First-principles data

At the r2SCAN on HSE06 geometries level, a cobalt atom occupying an yttrium lattice site in C-type Y$_{2}$O$_{3}$ (charge +2, spin 3, on the Y site with 6 O at a mean 2.28 Å, about C1 symmetry, nucleus: Co with 4 O at 1.83 to 1.85 Å, part of the defect and with the most spin) (remark: transition-metal guests' couplings missed their lab check; a lower, rearranged state exists; the orbital term is left out, and may be large; in a test radical the isotropic part was over 25% off the all-electron value) shows an isotropic ⁵⁹Co hyperfine coupling a of -112 MHz and an axial ⁵⁹Co hyperfine coupling b (A∥ = a + 2b) of 0.69 MHz.